Calculated properties

crystal & system & theory & remark & thermochemical threshold energy at 0 K [eV] \\
\hline
gas-phase dissociative ionization e⁻ + Co(MeCp)(C4H6) → Co(MeCp)⁺ + 1,3-C4H6 + 2 e⁻ & ligand: butadiene & PBE0-D3(BJ)//ωB97X-D3(BJ) & not checked against measurements; the double hybrid and the other functionals disagree & 8.88 \\
gas-phase dissociative electron attachment e⁻ + CrCp(OH) → CrCp + OH⁻ & - & r2SCAN-D4//ωB97X-D3(BJ) & not checked against measurements & 2.88 \\
the gas-phase dissociative ionization e⁻ + Al(NEtMe)2 → Al(NEtMe)⁺ + NEtMe + 2 e⁻ & - & CCSD(T)//ωB97X-D3(BJ) & not checked against measurements & 9.85 \\
the gas-phase ion-pair formation e⁻ + V(NtBu)I3 → V(NtBu)I2⁺ + I⁻ + e⁻ & - & PBE0-D3(BJ)//ωB97X-D3(BJ) & not checked against measurements & 7.36 \\
gas-phase dissociative electron attachment e⁻ + CrO2H(NMe2) → CrO2H⁻ + NMe2 & - & B2GP-PLYP-D3(BJ)//ωB97X-D3(BJ) & not checked against measurements; the double hybrid and the other functionals disagree & 1.82 \\
gas-phase dissociative electron attachment e⁻ + In(MeCp)Me → InMe⁻ + MeCp & - & CCSD(T)//ωB97X-D3(BJ) & not checked against measurements & 0.98 \\
the gas-phase dissociative ionization e⁻ + CoCl2(thf) → CoCl(thf)⁺ + Cl + 2 e⁻ & thf: tetrahydrofuran & B2GP-PLYP-D3(BJ)//ωB97X-D3(BJ) & not checked against measurements & 10.66 \\
the gas-phase dissociative ionization e⁻ + BMe2(CH2Ph) → BMe(CH2Ph) + CH3⁺ + 2 e⁻ & - & r2SCAN-D4//ωB97X-D3(BJ) & not checked against measurements & 14.25 \\
gas-phase dissociative ionization e⁻ + SbMe2(NHtBu) → SbMe2⁺ + NHtBu + 2 e⁻ & - & PBE0-D3(BJ)//ωB97X-D3(BJ) & not checked against measurements & 9.96 \\
gas-phase ion-pair formation e⁻ + AsCl2(OiPr) → AsCl(OiPr)⁺ + Cl⁻ + e⁻ & - & PBE0-D3(BJ)//ωB97X-D3(BJ) & not checked against measurements & 7.42 \\
the gas-phase dissociative electron attachment e⁻ + Pt(OH)(acac) → Pt(acac) + OH⁻ & acac: acetylacetonato & r2SCAN-D4//ωB97X-D3(BJ) & not checked against measurements & 2.17 \\
gas-phase dissociative electron attachment e⁻ + Ni(CO)2(CNMe) → Ni(CO)2 + CNMe⁻ (as loosely held pieces) & CNMe: methyl isocyanide & CCSD(T)//ωB97X-D3(BJ) & not checked against measurements; some of this molecule's thresholds have a large triples correction & 1.83 \\
gas-phase ion-pair formation e⁻ + InCp3 → InCp2⁺ (rearranged) + Cp⁻ + e⁻ & - & r2SCAN-D4//ωB97X-D3(BJ) & not checked against measurements & 6.59 \\
gas-phase ion-pair formation e⁻ + GeH2(NMe2) → GeH2⁻ + NMe2⁺ (rearranged) + e⁻ & - & r2SCAN-D4//ωB97X-D3(BJ) & not checked against measurements & 6.85 \\
gas-phase dissociative ionization e⁻ + Ta(OMe)3 → Ta(OMe)2⁺ + OCH3 + 2 e⁻ & - & CCSD(T)//ωB97X-D3(BJ) & not checked against measurements; a ground state's spin is unsure & 11.53 \\
the gas-phase dissociative ionization e⁻ + Ti(OMe)4(OMe2) → Ti(OMe)4 + Me2O⁺ + 2 e⁻ & - & r2SCAN-D4//ωB97X-D3(BJ) & not checked against measurements & 9.84 \\
gas-phase dissociative electron attachment e⁻ + NiH(dmamp) → Ni(dmamp) + H⁻ & dmamp: 1-dimethylamino-2-methyl-2-propoxo & PBE0-D3(BJ)//ωB97X-D3(BJ) & not checked against measurements & 2.22 \\
dissociative electron capture by gaseous AlCl2(OCH2CF3) to form the AlCl2⁻ anion and neutral OCH2CF3 & - & CCSD(T)//ωB97X-D3(BJ) & not checked against measurements & 2.80 \\
gas-phase dissociative electron attachment e⁻ + LaCl3(NMe3) → LaCl2(NMe3)⁻ + Cl & - & r2SCAN-D4//ωB97X-D3(BJ) & not checked against measurements; a ground state's spin is unsure & 4.98 \\
dissociative electron attachment to gas-phase CoCl$_{2}$(THF) yielding Cl and CoCl(THF)⁻ as a loosely bound ion–neutral complex & thf: tetrahydrofuran & B2GP-PLYP-D3(BJ)//ωB97X-D3(BJ) & not checked against measurements & 3.66 \\
the gas-phase dissociative ionization e⁻ + NbCl5(NHMe2) → NbCl4(NHMe2)⁺ + Cl + 2 e⁻ & - & PBE0-D3(BJ)//ωB97X-D3(BJ) & not checked against measurements & 10.08 \\
the gas-phase dissociative electron attachment e⁻ + MnCp(C2H4)(CO)2 → MnCp(CO)2⁻ + C2H4 & - & PBE0-D3(BJ)//ωB97X-D3(BJ) & not checked against measurements; the double hybrid and the other functionals disagree & -0.15 \\
gas-phase ion-pair formation e⁻ + Sn(iPr)(NMe2)2 → Sn(iPr)(NMe2)⁻ + NMe2⁺ (rearranged) + e⁻ & - & B2GP-PLYP-D3(BJ)//ωB97X-D3(BJ) & not checked against measurements & 6.32 \\
gas-phase dissociative ionization e⁻ + Mo(C2Me2)(CO)5 → Mo(C2Me2)(CO)4⁺ + CO + 2 e⁻ & C2Me2: 2-butyne & ωB97M-V//ωB97X-D3(BJ) & not checked against measurements; far from the other functionals & 7.92 \\
gas-phase ion-pair formation e⁻ + Zr(iPr)Cl$_{3}$ → ZrCl$_{3}$⁻ + iPr⁺ + e⁻ & - & CCSD(T)//ωB97X-D3(BJ) & not checked against measurements; a ground state's spin is unsure & 8.71 \\
the gas-phase dissociative ionization e⁻ + Zr(NMe2)3(O2CH) → Zr(NMe2)2(O2CH) + NMe2⁺ (rearranged) + 2 e⁻ & - & B2GP-PLYP-D3(BJ)//ωB97X-D3(BJ) & not checked against measurements & 9.66 \\
gas-phase ion-pair formation e⁻ + SnCl3(NMe2) → SnCl3⁻ + NMe2⁺ (rearranged) + e⁻ & - & CCSD(T)//ωB97X-D3(BJ) & not checked against measurements & 4.25 \\
gas-phase dissociative electron attachment e⁻ + PdF(hfac) → Pd(hfac)⁻ + F & hfac: hexafluoroacetylacetonato & r2SCAN-D4//ωB97X-D3(BJ) & not checked against measurements & 1.83 \\
gas-phase DEA channel LaCl$_{3}$(CO) + e⁻ → LaCl$_{3}$⁻ + CO & - & r2SCAN-D4//ωB97X-D3(BJ) & not checked against measurements & -1.01 \\
gas-phase dissociative ionization e⁻ + AlCl2(dmae) → AlCl(dmae)⁺ + Cl + 2 e⁻ & dmae: 2-dimethylaminoethoxo & CCSD(T)//ωB97X-D3(BJ) & not checked against measurements & 11.00 \\
gas-phase dissociative electron attachment e⁻ + Sb(SiMe3)Cl2 → SbCl2 + SiMe3⁻ & - & ωB97M-V//ωB97X-D3(BJ) & not checked against measurements & 1.68 \\
the gas-phase dissociative ionization e⁻ + Co(CO)2(NO)(NMe3) → Co(CO)2(NO)⁺ + NMe3 + 2 e⁻ & - & ωB97M-V//ωB97X-D3(BJ) & not checked against measurements; spin-contaminated & 8.36 \\